CaMgAl intermetallic (No. 129), P = 2 GPa by DFT-r2SCAN (remark: doubtful) -> DOS within ~0.2 eV of EF 0.368 states/eV per atom
LuB6 (lutetium hexaboride) (No. 221) by DFT-PBEsol -> DOS within ~0.2 eV of EF 0.116 states/eV per atom